Computed values

Q: What does PW91 give for MgZnO2 (P3m1) (-0.5% biaxial strain in the (0001) plane)?
A: The orientationally averaged effective hole mass (harmonic average) is 0.856 m_e, the strain energy E_s is 0.404 meV atom⁻¹ and the mean in-plane stress σ_∥ (positive = tensile) is -1.092 GPa.

Task: estimate the GLLB-SC result for HCl (hydrogen chloride) (I4mm) (3 GPa).
Answer: orientationally averaged effective hole mass (harmonic average) 1.189 m_e